First-principles data

DD-PBE0 on HSE06 geometries predicts that Tc on Hf's site in monoclinic HfO2 (charge 0, spin 3/2, about C1 symmetry, nucleus: Hf with 7 O at 2.05 to 2.27 Å, 3.35 Å from the atom with the most spin) has a Voronoi spin population of the atom of 0.006 electrons.

r²SCAN on HSE06 geometries predicts that the (V(P) + Cd(Ga)) complex in GaP (gallium monophosphide) (charge +1, spin 1/2, about Cs symmetry, nucleus: P with 4 Ga at 2.36 Å, 5.79 Å from the atom with the most spin, mean of 2 alike) (remark: this charge is never the stable one) has a Voronoi spin population of the atom of 0.005 electrons.

r²SCAN on HSE06 geometries gives the (Si(Zr) + Cl(O)) complex in monoclinic zirconium(IV) oxide (charge 0, spin 1/2, on the O site with 3 Zr at a mean 2.09 Å, about C1 symmetry, nucleus: Zr with 7 O at 2.05 to 2.31 Å, 3.3 Å from the atom with the most spin) (remark: this charge is never the stable one) a Voronoi spin population of the atom of 0.044 electrons.

DD-PBE0 on HSE06 geometries gives the point defect C(O) in A-type lanthanum sesquioxide (charge 0, spin 1, on the O site with 6 La at a mean 2.73 Å, about C2h symmetry, nucleus: La with 6 O at 2.34 to 2.74 Å and 1 C at 2.80 Å, 2.8 Å from the atom with the most spin, mean of 2 alike) a Voronoi spin population of the atom of 0.019 electrons.